First-principles data

| crystal | case | method | remark | result |
|---|---|---|---|---|
| Mn at the coincidence interface of Ir(111) with Ta-terminated WC-type TaN(0001) | one solute atom per 1.02 nm², matched at 16:13 surface cells, rotated by 13.9°, TaN strained by 2.7% and 2.7% | DFT-PBEsol | not checked against measurements; an idealized interface, with no sites tried inside the TaN | ΔE_seg for the most stable segregation site, bulk Ir substitutional reference (negative = attractive) 0.06 eV |
| grain-boundary Cr in fcc Ir, S11 (113)[1-10] symmetric tilt boundary | solute concentration at the boundary of 1 atom/0.86 nm² | RPBE | the same calculation in r2SCAN missed its lab check | ΔE_seg for the most stable segregation site, bulk Ir substitutional reference (negative = attractive) -0.01 eV |
| Ru at the Ir/β-Si3N4 coincidence phase boundary, (111) plane of Ir against (0001) plane of β-Si3N4 | solute on the most compressed Ir site, one per 1.60 nm², 25:3 cell match, 30° rotation, Si3N4 strain 3.2% and 3.2% | DFT-r2SCAN | not checked against measurements; an idealized interface, with no sites tried inside the Si3N4 | E_seg relative to a substitutional site in bulk Ir (negative if bound) 0.36 eV |
| solute Co at the coherent Ir(111)/Ru(0001) heterointerface | replacing one Ir atom 3.3 Å from the interface, one solute per 0.77 nm², 1:1 commensurate surface cells, twist angle 0°, in-plane strains of 0.5% and 0.5% in Ru | DFT-r2SCAN | not checked against measurements; an idealized interface, with no sites tried inside the Ru | E_seg relative to a substitutional site in bulk Ir (negative if bound) 0.03 eV |
| interfacial P in the Ir(111)/Al2O3(0001) coincidence interface (alpha polymorph of Al2O3, Al-terminated) | ground-state interstitial site, one solute per 0.77 nm² of interface, 3:1 surface-cell match, rotation angle 30°, Al2O3 under -1.1% and -1.1% in-plane strain | DFT-r2SCAN | not checked against measurements; an idealized interface, with no sites tried inside the Al2O3; the cell's two interfaces act on each other across the thin layer | E_seg relative to a substitutional site in bulk Ir (negative if bound) -1.15 eV |
| O at the Ir/TiN coincidence phase boundary with (111) planes facing each other and N-terminated TiN | interfacial solute density of one atom per 1.02 nm², 16:13 surface cells in coincidence at 13.9°, TiN side strained by 0.8% and 0.8% | RPBE | not checked against measurements; an idealized interface, with no sites tried inside the TiN | ΔE_seg for the most stable segregation site, bulk Ir substitutional reference (negative = attractive) -2.36 eV |
| Ru at the coincidence interface of Ir(111) with bcc Ta(110) | substituting on the most open Ir site, one solute atom per 0.77 nm², matched at 6:5 surface cells, rotated by 19.5°, Ta strained by 0.8% and -1.3% | DFT-r2SCAN | not checked against measurements; an idealized interface, with no sites tried inside the Ta | E_seg relative to a substitutional site in bulk Ir (negative if bound) 0.27 eV |
| Al at the coincidence-site interface formed by joining Ir(111) to Ti(0001) | substitution on the most open Ir site at one solute atom per 1.02 nm², 16:13 surface-cell supercell, twisted 13.9°, Ti strained by 2.7% and 2.7% | DFT-r2SCAN | not checked against measurements; an idealized interface, with no sites tried inside the Ti; the interface's composition is only metastable; a lower structure may exist | E_seg relative to a substitutional site in bulk Ir (negative if bound) 0.86 eV |
| titanium segregated at the Ir(111)∥N-terminated wz-AlN(000-1) coincidence interface | interfacial solute density of one atom per 0.77 nm², 4:3 surface cells in coincidence at 30°, AlN side strained by 1% and 1% | RPBE | not checked against measurements; an idealized interface, with no sites tried inside the AlN | ΔE_seg for the most stable segregation site, bulk Ir substitutional reference (negative = attractive) -0.28 eV |